Simulation summary

formula	case	theory	remark	result
the gas-phase dissociative electron attachment e⁻ + WF5(NCO) → WF4(NCO) + F⁻	-	B2GP-PLYP-D3(BJ)//ωB97X-D3(BJ)	not checked against measurements	thermochemical onset at 0 K 1.52 eV
short-circuited VN(001)/wurtzite AlN(0001)/VN(001) capacitor	tFE = 8 cation layers, VN (rock salt) strained to the FE, abrupt interfaces, single domain	r2SCAN+rVV10	not checked against measurements	bulk-averaged out-of-plane polar cation–anion offset Δz_bulk 0.59 Å